Computed values

Calculations on Mg2SiGeBi4 (I-4) (on the lattice of Mg2SiGeSb4) with PET-OMat-S (machine-learned potential) (remark: without LO-TO splitting) yield a highest-frequency Γ mode without LO–TO splitting of 316 1/cm.
With DFT-HSE06, we obtain for BaFe2C2 (I4/mmm) (+3% biaxial strain in the (001) plane) (remark: without LO-TO splitting) a highest-frequency Γ mode without LO–TO splitting of 578 1/cm.
With DFT (LDA), we obtain for Hf₄InAl (P6̄m2, #187) (remark: without LO-TO splitting) a highest-frequency Γ mode without LO–TO splitting of 286 1/cm.
With DFT-PBEsol, we obtain for Y₂Pt₃RhAl₂ (P3m1, #156) (remark: without LO-TO splitting) a highest-frequency Γ mode without LO–TO splitting of 309 1/cm.
Calculations on TaC (Cmcm, #63) (in the unit cell of TaB) with DFT-PBEsol (remark: without LO-TO splitting) yield a highest-frequency Γ mode without LO–TO splitting of 571 1/cm.
Calculations on SrOBr (C2/m) (on the lattice of CaOBr) with r2SCAN+D3(BJ) (remark: without LO-TO splitting) yield a highest-frequency Γ mode without LO–TO splitting of 905 1/cm.
Calculations on NaAgCdGeSe₄ (I4̄, #82) ([100] axis strained uniaxially by +0.5%) with PET-MAD-S 1.6 (machine-learned potential) (remark: without LO-TO splitting) yield a highest-frequency Γ mode without LO–TO splitting of 265 1/cm.
With DFT-PBEsol, we obtain for BaGa₃Al (I4mm, #107) (remark: without LO-TO splitting) a highest-frequency Γ mode without LO–TO splitting of 283 1/cm.
Calculations on Pd₃In (Pm3̄m, #221) with DFT-r2SCAN (remark: without LO-TO splitting) yield a highest-frequency Γ mode without LO–TO splitting of 196 1/cm.
Calculations on PdAlO₂ (R3̄m, #166) with DFT-HSE06 (remark: without LO-TO splitting) yield a highest-frequency Γ mode without LO–TO splitting of 786 1/cm.
With DFT-r2SCAN, we obtain for AlMo₅ (Cmmm, #65) (remark: without LO-TO splitting) a highest-frequency Γ mode without LO–TO splitting of 371 1/cm.
With DFT-PBEsol, we obtain for Ti₃CoRh₂ (P4/mmm, #123) (remark: without LO-TO splitting) a highest-frequency Γ mode without LO–TO splitting of 274 1/cm.
With DFT-r2SCAN, we obtain for Si4C3Ge (I-42m) (at 5 GPa) (remark: without LO-TO splitting) a highest-frequency Γ mode without LO–TO splitting of 767 1/cm.
Calculations on BaMg2Ag2 (I4/mmm) with DFT-r2SCAN (remark: without LO-TO splitting) yield a highest-frequency Γ mode without LO–TO splitting of 227 1/cm.
With PET-MAD-S 1.6 (machine-learned potential), we obtain for PtCdAgZn (P4mm, #99) (remark: without LO-TO splitting) a highest-frequency Γ mode without LO–TO splitting of 187 1/cm.
With DFT-HSE06, we obtain for α-ThSi2-type LaSi2 (I41/amd) (remark: without LO-TO splitting) a highest-frequency Γ mode without LO–TO splitting of 452 1/cm.